DFT results

r²SCAN+SOC run on WMoIrAg (space group Pmm2) finished: formation energy = 0.20 eV per atom
r²SCAN+SOC run on MgPt6Pd (space group #225) finished: mean density of states in a window of roughly ±0.4 eV centred on E_F = 0.939 states/eV per atom
r²SCAN+D3(BJ) run on L12 Pd3Sn (space group #221), Mg at the Sn position, 1 in 8 (remark: doubtful) finished: total spin magnetic moment of the cell = 0.351 Bohr magnetons, largest atomic spin magnetic moment = 0.017 Bohr magnetons
HSE06 hybrid DFT run on Cs2NbSeCl5 (space group I4mm), (100) surface, 14.6 Å film finished: calculated E_g = 2.77 eV
GGA-PBEsol run on Hf2PdH2 (space group I4/mmm), (101) surface, 12.2 Å film finished: mean density of states in a window of roughly ±0.2 eV centred on E_F = 0.627 states/eV per atom
r²SCAN+SOC run on WCr2, (001) slab, about 13 Å thick, with V for the outermost Cr (remark: doubtful) finished: magnetic moment = 0.39 μ_B/atom
PET-MAD-S 1.6 (machine-learned potential) run on SrAu2In (space group R-3m), Cd substituting for In, 1 in 8 finished: substitution energy E_sub = 0.21 eV
HISS run on Cd2HgTe3, (010) slab, about 14 Å thick ({110} on the underlying cubic axes) finished: EA = 3.83 eV